Computed values

## HfWN2(11-20) surface [P-6m2], 7.4 Å film
PET-MAD-S 1.6 (machine-learned potential) results
specific surface energy: 2.7 J/m2

## monoclinic gallium(III) oxide(100) surface, 18.2 Å film
PBE+D3 results
remark: doubtful: it includes the strain energy of another functional's geometry
specific surface energy: 0.8 J/m2

## C40 tantalum disilicide(0001) surface, 10.9 Å film
PET-OMat-S (machine-learned potential) results
specific surface energy: 2.0 J/m2

## Ti2TaWN2(110) surface [P4mm], 6.5 Å film
PBE results
remark: doubtful: it includes the strain energy of another functional's geometry
specific surface energy: 1.6 J/m2

## HfMoN2(11-20) surface [P-6m2], 8.9 Å film
PBE results
remark: doubtful: it includes the strain energy of another functional's geometry
specific surface energy: 1.4 J/m2

## ordered In0.5Ga0.5Sb(11-20) surface [P3m1], 6.7 Å film
PET-MAD-S 1.6 (machine-learned potential) results
specific surface energy: 0.5 J/m2

## FeMo2(11-20) surface [P-3m1], 8.7 Å film
EAM (force field) results
specific surface energy: 2.0 J/m2

## W2MoSi6 [C222], (001) surface, 19.9 Å film
SevenNet-l3i5 (machine-learned potential) results
specific surface energy: 1.4 J/m2

## B3N2P [Cm], (010) surface, 4.0 Å film
PBE results
specific surface energy: 2.0 J/m2

## Ga2AlP2As(010) surface [Cm], 3.9 Å film
SevenNet-0 (machine-learned potential) results
specific surface energy: 0.6 J/m2

## ordered W0.5Mo1.5N(100) surface [Imm2], 4.2 Å film
PBE results
specific surface energy: 2.0 J/m2

## AuCuCd2Pb2(110) surface [F222], 7.1 Å film
PET-MAD-S 1.6 (machine-learned potential) results
specific surface energy: 0.6 J/m2

## Nb2C (niobium subcarbide) [P-3m1], (11-20) surface, 7.8 Å film
PBEsol results
remark: doubtful: it includes the strain energy of another functional's geometry
specific surface energy: 3.2 J/m2

## CSi3(100) surface [Fmm2], 6.8 Å film
Tersoff (force field) results
specific surface energy: 1.6 J/m2

## MgZn4S5 [R3m], (11-20) surface, 3.9 Å film
PBE results
specific surface energy: 0.3 J/m2

## TiGeO4(010) surface [Cmmm], 6.5 Å film
BLYP results
remark: doubtful: it includes the strain energy of another functional's geometry
specific surface energy: 0.5 J/m2

## LaRhSi3 [I4mm], (100) surface, 10.6 Å film
PBE results
remark: doubtful: it includes the strain energy of another functional's geometry
specific surface energy: 1.1 J/m2

## ordered Hg0.5Zn0.5Te(11-20) surface [P3m1], 6.7 Å film
PBE+D3 results
remark: doubtful: it includes the strain energy of another functional's geometry
specific surface energy: 0.3 J/m2

## antifluorite potassium sulphide(111) surface, 8.6 Å film
PW91 results
remark: doubtful: it includes the strain energy of another functional's geometry
specific surface energy: 0.2 J/m2

## Na2LiN3O6(010) surface [Imm2], 5.1 Å film
PBE+D4 results
remark: doubtful: it includes the strain energy of another functional's geometry
specific surface energy: 0.3 J/m2

## Al3N2P(100) surface [Imm2], 5.0 Å film
PBE results
specific surface energy: 1.3 J/m2

## FeB-type hafnium monosilicide(100) surface, 10.3 Å film
RPBE results
remark: doubtful: it includes the strain energy of another functional's geometry
specific surface energy: 2.4 J/m2

## LaZn2InAs(100) surface [P4/nmm], 4.7 Å film
PBE results
specific surface energy: 0.5 J/m2

## L11 NiCu(11-20) surface, 7.4 Å film
LDA results
remark: doubtful: it includes the strain energy of another functional's geometry
specific surface energy: 2.6 J/m2

## hcp technetium(10-10) surface [P63/mmc], 7.1 Å film
MACE-MPA-0 (machine-learned potential) results
specific surface energy: 2.7 J/m2

## AuGa(001) surface [Pnma], 6.3 Å film
PET-OMAD-S (machine-learned potential) results
specific surface energy: 0.9 J/m2

## HfZrTiN3 [Imm2], (010) surface, 9.0 Å film
PET-OMat-S (machine-learned potential) results
specific surface energy: 1.1 J/m2

## Ba2YTaO6 (barium yttrium tantalate) [Fm-3m], (110) surface, 12.0 Å film
MACE-MPA-0+D3(BJ) (machine-learned potential) results
specific surface energy: 1.6 J/m2

## Pb2SSe [R-3m], (11-20) surface, 8.5 Å film
LDA results
remark: doubtful: it includes the strain energy of another functional's geometry
specific surface energy: 0.4 J/m2

## TiGeSi(010) surface [Fdd2], 8.6 Å film
PBEsol results
specific surface energy: 2.0 J/m2

## ordered Zr0.5Ti0.5Si0.5Ge0.5(010) surface [P21/m], 5.6 Å film
PBE results
remark: doubtful: it includes the strain energy of another functional's geometry
specific surface energy: 1.6 J/m2

## TiSi (titanium monosilicide) [Cmmm], (100) surface, 10.9 Å film
r2SCAN results
remark: doubtful: it includes the strain energy of another functional's geometry
specific surface energy: 1.7 J/m2